HISS run on Ti₅Mo (No. 65) finished: calculated band gap = 0.00 eV
LDA run on CoPt₃ (No. 221) finished: density of states within about 0.4 eV of the Fermi level = 1.358 states/eV per atom, spin polarisation near the Fermi level = -42.81 %, largest spin moment on one atom = 1.932 μB [measured: ordered moment = 1.64 μB (L1_2 ordered, for Co, bulk, chemically ordered, polarized neutron scattering)]
r2SCAN+SOC run on Sc₁₂In₃Sn (No. 123) finished: density of states within about 0.4 eV of the Fermi level = 1.465 states/eV per atom
LDA run on ScZr₄In (No. 65) finished: density of states within about 0.2 eV of the Fermi level = 1.180 states/eV per atom
PBEsol run on Hf₅Ga₂Sb (No. 69), point defect Sb_Ga⁰, 32-atom supercell, referenced to the pure elements finished: formation energy = -0.31 eV
rVV10 run on MgS₂C₂O₆F₆ (No. 148) (remark: without LO-TO splitting) finished: highest zone-center phonon = 1168 cm-1
HSE06+D3 run on AsSe2 (C2/m), sheet, 3 layers finished: calculated band gap = 1.20 eV
PBEsol run on Na₃LiN₁₂ (No. 12) finished: hole mass (harmonic mean over directions) = 2.217 m_e, energy of mixing from LiN3 and NaN3 in the C2/m structure = 10.55 meV/atom
WC run on ScBiSe₃ (No. 11), (100)-oriented surface, 13.0 Å thick film finished: electron affinity = 5.25 eV
LDA run on LaPtAs (No. 194), point defect Ag_Pt, on 1 of 8 sublattice sites finished: density of states within about 0.4 eV of the Fermi level = 0.496 states/eV per atom
LDA run on InAl3P3As (Pmm2), neutral Al vacancy (site 3 of 3), 32-atom cell (remark: doubtful) finished: net spin moment of the cell = 0.931 μB
PBEsol run on Ca₂Cu₄AlGe₃ (No. 21) finished: density of states within about 0.4 eV of the Fermi level = 0.385 states/eV per atom
vdW-DF run on Ta₂NbN₃ (No. 38), point defect Ta_Nb⁰, 30-atom supercell, referenced to the pure elements (remark: doubtful: it includes the strain energy of another functional's geometry) finished: formation energy = 0.00 eV
M06-SX run on Mg₆CdZnO₈ (No. 65) finished: calculated widest gap near the Fermi level = 4.048 eV, calculated gap between filled and empty levels = 4.048 eV
r2SCAN+rVV10 run on WMoSe₂Te₂ (No. 25), point defect V_Mo⁰ (next to 4 Se and 2 Te), 24-atom supercell finished: mean outward shift of the defect site's first shell of neighbours = -0.039 Å, largest shift of a host atom = 0.137 Å
PBEsol run on Pd5Ag2 (C2/c), (001) surface, 7.1 Å film finished: work function = 4.85 eV
HSE06 run on MgAuBiTe₃ (No. 11) finished: density of states within about 0.4 eV of the Fermi level = 0.184 states/eV per atom
r2SCAN run on FrBrCl3 (P1), I substituting for Cl (site 5 of 6), 1 in 18 finished: calculated widest gap near the Fermi level = 2.527 eV, calculated gap between filled and empty levels = 2.527 eV
LDA run on Ga₂AlPSb₂ (No. 119) finished: calculated widest gap near the Fermi level = 0.399 eV, calculated gap between filled and empty levels = 0.399 eV
HSE06 run on Ir₂InO₆ (No. 162), (11-20)-oriented surface, 5.1 Å thick film finished: calculated band gap = 0.64 eV
LDA run on BaAl₂Si₂ (No. 139), (101)-oriented surface, 12.0 Å thick film (remark: doubtful: it includes the strain energy of another functional's geometry) finished: surface energy = 0.95 J/m2
PBEsol run on Sr2Rh4Sn3Sb (C222), Al substituting for Sn (5-fold site), 1 in 9 finished: substitution energy = -0.05 eV
r2SCAN run on NiPdGe (No. 189) finished: calculated band gap = 0.00 eV
r2SCAN run on YRuIrSi₂ (No. 119), point defect Pd_Ru, with 20% palladium finished: density of states within about 0.4 eV of the Fermi level = 0.334 states/eV per atom
r2SCAN run on RuCo₂Ni (No. 187) finished: density of states within about 0.4 eV of the Fermi level = 0.991 states/eV per atom, spin polarisation near the Fermi level = -26.94 %, largest spin moment on one atom = 1.918 μB
LDA run on RuPtP (F-43m), (110) surface, 11.8 Å film (remark: doubtful) finished: density of states within about 0.2 eV of the Fermi level = 0.552 states/eV per atom
PBEsol run on half-Heusler ScNiBi, (110)-oriented surface, 6.5 Å thick film finished: surface energy = 1.37 J/m2
r2SCAN run on Ti₂PtSi₂ (No. 127), (100)-oriented surface, 12.4 Å thick film finished: work function = 3.93 eV
r2SCAN run on AlPS₃Se (No. 1), point defect Co_Al, on 1 of 6 sublattice sites finished: substitution energy = 2.57 eV
LDA run on K₂CdSbH (No. 11), (010)-oriented surface, 9.6 Å thick film (remark: doubtful: it includes the strain energy of another functional's geometry) finished: surface energy = 0.39 J/m2
r2SCAN+D3(BJ) run on ZrV₂Te₆ (No. 12), two-dimensional crystal, layer count 2 finished: work function = 5.27 eV
r2SCAN run on PtSn₂ (No. 14), (010)-oriented surface, 6.6 Å thick film finished: mean distance to the nearest neighbour = 2.627 Å, distance between the film's outermost nuclei = 5.128 Å, shortest distance between two atoms = 2.609 Å